First-principles data

At the PBEsol level, hexagonal Zr$_4$N$_2$SbS in P$\bar{6}$m2 shows a ρ(300 K) of 25.9 micro-ohm cm.
At the r2SCAN level, tetragonal TiAg$_2$ in P4/nmm shows a ρ(300 K) of 16.8 micro-ohm cm.
According to r2SCAN, NbRuMo4 in P3m1 has a ρ(300 K) of 34.6 micro-ohm cm.
At the PBEsol level, hexagonal Zr$_3$Cu$_4$Si$_2$ in P$\bar{6}$2m (remark: doubtful) shows a ρ(300 K) of 80.3 micro-ohm cm.